Computed values

With CCSD(T)//ωB97X-D3(BJ), we obtain for the gas-phase electron-impact dissociative ionization MnCl(CO)₂ + e⁻ → Cl⁺ + Mn(CO)₂ + 2e⁻ (remark: not checked against measurements; spin-contaminated) a thermochemical threshold Eth(0 K) of 17.17 eV.